DFT results

When Al31BiSb16As16 (P2, no. 3) (no spin) is calculated with HSEsol, the formation energy from the elements is -0.38 eV atom⁻¹. When AcAsS (P21/m, no. 11) is calculated with DFT-r2SCAN, the shear modulus G is 40 GPa and the elastic modulus is 100 GPa.